DFT results

With r²SCAN, we obtain for a neutral Mo-on-Ir antisite defect (Mo$_{\mathrm{Ir}}$) (site 2 of 3) in Mo$_2$CrIr$_5$ [Amm2] (32-atom cell, from the pure elements) an E$_{form}$ of 0.84 eV.
With GGA-PBEsol, we obtain for a neutral Co vacancy defect (Vac$_{\mathrm{Co}}$) (next to 6 Co and 6 Ni) in Co$_5$Ni$_4$ [I4/mmm] (27-atom cell, Co-rich) an E$_{form}$ of 1.95 eV.
With GGA-PBEsol, we obtain for a neutral Cd-on-Co antisite defect (Cd$_{\mathrm{Co}}$) in CdCoC$_2$O$_6$ [R-3] (40-atom cell, from the pure elements) (remark: doubtful) an E$_{form}$ of -1.11 eV.
Calculations on a neutral In vacancy defect (Vac$_{\mathrm{In}}$) in inverse perovskite La$_3$InN (40-atom cell, from the pure elements) with r²SCAN (remark: doubtful) yield an E$_{form}$ of 3.83 eV.
With PET-MAD-S 1.6 (machine-learned potential), we obtain for a neutral Bi vacancy (6-fold site) in ikunolite (Bi4S3) [R-3m] (28-atom cell, Bi-rich) (remark: doubtful: it includes the strain energy of another functional's geometry) an E$_{form}$ of 0.58 eV.
With r²SCAN, we obtain for a neutral Si vacancy defect (Vac$_{\mathrm{Si}}$) (9-fold site) in Ce$_5$Si$_3$ [I4/mcm] (32-atom cell, Ce-rich) (remark: doubtful: it includes the strain energy of another functional's geometry) an E$_{form}$ of 0.85 eV.
Calculations on a neutral Mg-on-Sr antisite defect (Mg$_{\mathrm{Sr}}$) in SrMg$_5$ [P6/mmm] (72-atom cell, Mg-rich) with HSE (remark: doubtful: it includes the strain energy of another functional's geometry) yield an E$_{form}$ of 0.89 eV.
Calculations on a neutral Ga vacancy defect (Vac$_{\mathrm{Ga}}$) (site 1 of 2) in InGa$_2$Al$_4$P$_7$ [Imm2] (28-atom cell, from the pure elements) with PBEsol+D3(BJ) (remark: doubtful: it includes the strain energy of another functional's geometry) yield an E$_{form}$ of 3.20 eV.
With HSE, we obtain for a neutral Se vacancy defect (Vac$_{\mathrm{Se}}$) (site 2 of 3) in W$_3$MoSe$_3$Te$_5$ [Cm] (24-atom cell, from the pure elements) (remark: doubtful: it includes the strain energy of another functional's geometry) an E$_{form}$ of 3.44 eV.
Calculations on the neutral Cu interstitial (Cu$_{\mathrm{i}}$) in MgC$_2$O$_4$ [P2$_1$/c] (28-atom cell, from the pure elements) with PBEsol+D3 (remark: doubtful: it includes the strain energy of another functional's geometry) yield an E$_{form}$ of 3.64 eV.
With PET-OMat-S (machine-learned potential), we obtain for a neutral Nb vacancy (next to 3 C and 3 N) in TaNb3C2N2 [P-6m2] (32-atom cell, from the pure elements) an E$_{form}$ of 3.38 eV.
Calculations on a neutral Mg vacancy defect (Vac$_{\mathrm{Mg}}$) in CsLiMgS$_2$ [C2/m] (30-atom cell, from the pure elements) with vdW-DF2 (remark: doubtful: it includes the strain energy of another functional's geometry) yield an E$_{form}$ of 5.36 eV.